Calculated properties

Crystal & Space group & System & Method & Remark & Result \\
\hline
CaTa2O6 & P4/mmm & - & MACE-MPA-0 (machine-learned potential) & - & frequency of the lowest Γ-point optical mode (negative values denote imaginary frequencies) -53.01 cm⁻¹ \\
LaHS2 & P21/m & - & r2SCAN meta-GGA & - & frequency of the lowest Γ-point optical mode (negative values denote imaginary frequencies) 71.04 cm⁻¹; average electronic part of the relative permittivity 5.026; mean long-wavelength refractive index 2.242 \\
Nb5In & P4/mmm & (001) plane strained biaxially by +1.2% & GGA-PBEsol & - & frequency of the lowest Γ-point optical mode (negative values denote imaginary frequencies) 90.98 cm⁻¹ \\
CdZnTe2 & Pmm2 & -2% biaxial strain in the (001) plane & r2SCAN meta-GGA & - & frequency of the lowest Γ-point optical mode (negative values denote imaginary frequencies) 26.80 cm⁻¹ \\
Ta3Ir & Pm-3n & - & DFT-LDA & - & frequency of the lowest Γ-point optical mode (negative values denote imaginary frequencies) 94.29 cm⁻¹ \\
Rb2TlInO4 & P2/m & (010) plane strained biaxially by +1% & r2SCAN meta-GGA & - & frequency of the lowest Γ-point optical mode (negative values denote imaginary frequencies) 70.18 cm⁻¹; average electronic part of the relative permittivity 4.209; mean long-wavelength refractive index 2.052 \\
CaPbF6 & R-3 & - & PBEsol+D3 & doubtful: it relaxed to a cell whose proportions differ from the given one's by over 8% & frequency of the lowest Γ-point optical mode (negative values denote imaginary frequencies) 83.65 cm⁻¹ \\
pyrochlore Lu2Ti2O7 & - & (001) plane strained biaxially by +1% & GGA-PBEsol & - & frequency of the lowest Γ-point optical mode (negative values denote imaginary frequencies) -58.15 cm⁻¹; average electronic part of the relative permittivity 6.099; mean long-wavelength refractive index 2.470; optical anisotropy Δn (ne − no) -0.015 \\
ordered CaSe0.8Te0.2 & I4/m & - & r2SCAN meta-GGA & - & frequency of the lowest Γ-point optical mode (negative values denote imaginary frequencies) 79.47 cm⁻¹; κl,avg (300 K) 7.227 W/m·K; in-plane (⊥ c) lattice thermal conductivity at room temperature 6.911 W/m·K; c-axis lattice thermal conductivity at room temperature 7.860 W/m·K; lattice thermal conductivity (κxx + κyy + κzz)/3 at room temperature with one isotope per element 7.558 W/m·K \\
B2 NiMn & Pm-3m & uniaxial strain ε = +1.5% along [001] & PET-OMat-S (machine-learned potential) & - & frequency of the lowest Γ-point optical mode (negative values denote imaginary frequencies) 241.4 cm⁻¹ \\
BaPbSnO4 & Cmcm & - & GGA-PBEsol & - & frequency of the lowest Γ-point optical mode (negative values denote imaginary frequencies) -117.1 cm⁻¹; average electronic part of the relative permittivity 5.831; mean long-wavelength refractive index 2.415 \\
NaAlS2 & R-3m & - & vdW-DF2 & - & frequency of the lowest Γ-point optical mode (negative values denote imaginary frequencies) -94.55 cm⁻¹ \\
ordered Zr0.5Ti0.5Si & P2_1/m & - & SevenNet-l3i5 (machine-learned potential) & - & frequency of the lowest Γ-point optical mode (negative values denote imaginary frequencies) 142.6 cm⁻¹ \\
MgTiRuIr & F-43m & - & GGA-PBEsol & - & frequency of the lowest Γ-point optical mode (negative values denote imaginary frequencies) 160.5 cm⁻¹ \\
F & P2_1/c & - & HSE06+D3(BJ) & - & frequency of the lowest Γ-point optical mode (negative values denote imaginary frequencies) 27.43 cm⁻¹ \\
ZrNb5 & Cmmm & at 7.5 GPa & r2SCAN meta-GGA & - & frequency of the lowest Γ-point optical mode (negative values denote imaginary frequencies) 96.57 cm⁻¹ \\